Ga4ZnPt3Y2 (space group P-4m2, #115), neutral vacancy on the Y sublattice (VY), 30-site supercell by r2SCAN+SOC → density of states within about 0.4 eV of the Fermi level 0.477 states/eV per atom
Pt2Te (space group C2/m, #12) by r2SCAN → lattice constant a 11.59 Å, lattice constant b 3.827 Å, lattice constant c 5.283 Å